{"formula": "free pair of neutral sodium and vanadium atoms", "case": "lowest electronic state found, relative to the separate atoms", "xc": "scalar-relativistic PBE0", "remark": "not checked against measurements", "interaction energy (1 Å apart) [eV]": 57.25, "interaction energy (1.1 Å apart) [eV]": 37.09, "interaction energy (1.2 Å apart) [eV]": 23.88, "interaction energy (1.3 Å apart) [eV]": 15.48, "interaction energy (1.4 Å apart) [eV]": 10.20, "interaction energy (1.5 Å apart) [eV]": 6.885}